[PBEsol] TaSi2C3 (Cmc2_1), (110) facet, 14.7 Å film: specific surface energy = 2.51 J/m²
[HSE06] Hf3NiGe2 (Pnma), (100) facet, 10.6 Å film (remark: doubtful: it includes the strain energy of another functional's geometry): specific surface energy = 1.95 J/m²
[HSE06] Ni4InSn6 (I-42m), (001) surface, 14.1 Å film (remark: doubtful: it includes the strain energy of another functional's geometry): specific surface energy = 0.54 J/m²
[r2SCAN] ZrNiAl (P-62m), (10-10) facet, 5.9 Å film: specific surface energy = 2.29 J/m²